r²SCAN gives Hf2Ni2Sn (No. 127) a compression modulus of 155 GPa.
r²SCAN+rVV10 gives palladium(II) sulfite (No. 11) a compression modulus of 49 GPa.
r²SCAN predicts that CaMg6In4 (No. 187) has a compression modulus of 42 GPa.
r²SCAN predicts that LaGa2Al2 (I4/mmm) has a compression modulus of 78 GPa.
r²SCAN gives Rh4Sn3Te (No. 6) a compression modulus of 139 GPa.
r²SCAN gives Pt8In2Sb (No. 123) a compression modulus of 203 GPa.
r²SCAN gives fluorite neptunium(IV) oxide a compression modulus of 212 GPa. Experiment gives it a bulk modulus of 200 GPa.
r²SCAN gives HfZrSn (No. 189) a compression modulus of 118 GPa.
r²SCAN predicts that SrPd3Cu2 (No. 191) has a compression modulus of 113 GPa.
r²SCAN predicts that WRh5Zn4 (No. 123) has a compression modulus of 217 GPa.
r²SCAN gives Y3NiIr (No. 12) a compression modulus of 74 GPa.
r²SCAN gives MgTiRhGa (No. 216) a compression modulus of 142 GPa.
r²SCAN gives V2Mo3 (R-3m) a compression modulus of 243 GPa.
r²SCAN predicts that Sc11Sb3O24 (No. 1) has a compression modulus of 183 GPa.
r²SCAN predicts that Ti4SnC2S (No. 187) has a compression modulus of 160 GPa.
r²SCAN predicts that AgZnScF6 (No. 163) has a compression modulus of 51 GPa.